formula	space group	case	theory	remark	result
As2Ga3P	P6_3mc, hexagonal	(10-10)-oriented surface, 3.4 Å film	PBEsol	-	average nearest-neighbor distance 2.352 Å; extent of the slab's atomic coordinates along the surface normal 2.102 Å; shortest interatomic contact 2.292 Å
BaCd2Sb2	P-3m1, trigonal	(10-11)-oriented surface, 11.0 Å film	PBEsol	-	average nearest-neighbor distance 2.940 Å; extent of the slab's atomic coordinates along the surface normal 8.005 Å; shortest interatomic contact 2.762 Å
MoN2Ti	P-3m1, trigonal	(10-10)-oriented surface, 4.9 Å film	LDA	-	specific surface energy 2.33 J/m2
MoSe8WZr2	Pmm2, orthorhombic	-	r2SCAN	doubtful: it includes the strain energy of another functional's geometry	enthalpy of mixing ΔH_mix from the Pmm2 end members WMo3Se8 and WZr3Se8 62.20 meV per atom
Ta2AsP	Imm2	(010) surface, 6.8 Å film	r2SCAN	doubtful: it includes the strain energy of another functional's geometry	specific surface energy 2.62 J/m2
RbSbF6 (rubidium hexafluoroantimonate)	R-3, rhombohedral	(11-20)-oriented surface, 7.7 Å film	r2SCAN+D3(BJ)-ATM	-	EA 3.77 eV
TlSbPBr	R3m	(11-20) surface, 4.0 Å film	PBEsol	-	specific surface energy 0.30 J/m2
As2Cd4S	P3m1, trigonal	(11-20)-oriented surface, 11.1 Å film	PBEsol	-	average nearest-neighbor distance 2.507 Å; extent of the slab's atomic coordinates along the surface normal 9.651 Å; shortest interatomic contact 2.383 Å
Ge2O8SiSn	Pmmm, orthorhombic	neutral vacant O site (next to 1 Si), 36-atom cell, from the pure elements	PBE	-	E_f 3.31 eV
face-centered cubic palladium	-	(110)-oriented surface, 12.5 Å film	AM05	doubtful: the result may have an error that comes from the set-up or the analysis	density of states within about 0.2 eV of the Fermi energy 2.587 states/eV per atom
CoCl2 (cobalt(II) chloride)	-	ultrathin sheet	PBE	-	largest single-site spin moment (m_max) 2.570 Bohr magnetons
GeI2LaY	R3m, rhombohedral	ultrathin sheet, 1 layer	LDA	doubtful	E_vac − E_VBM 5.02 eV